{"compound": "Pr2SiO4Te", "space_group": "P21/c", "method": "r²SCAN", "formation enthalpy [eV per atom]": -3.15}